First-principles data

Crystal, Case, Functional, Remark, Outward kinetic energy left to the Al once it has escaped (estimated after a recoil of 23.66 eV) [eV], Outward kinetic energy left to the Al once it has escaped (estimated after a recoil of 24.96 eV) [eV]
"AlN(0001), with NH2 on three in four of the top Al atoms and NH3 on the rest", "recoil ejection of Al(NH3) from the surface, kick along the outward normal to the group Al(NH3) as a whole, which has 3 Al-N bonds to the surface and whose Al lies 2.54 Å below the highest atom, 1.00 nm² cell at 0 K", r2SCAN molecular dynamics, not checked against measurements, 0.29, 1.27